TmHO (space group Pnma) by HSE06 (remark: 4f levels left out) → calculated band gap 4.0 eV